InGaZnO₄ in a low-density amorphous state at 5.24 g/cm³, O atom (bonded to 1 In and 2 Ga at 1.90 to 2.13 Å), quenched structure 8, no defects by LAK on r2SCAN geometries (remark: such values missed their lab check; a learned potential made the glass) → oxygen-17 quadrupolar coupling C_Q 5.72 MHz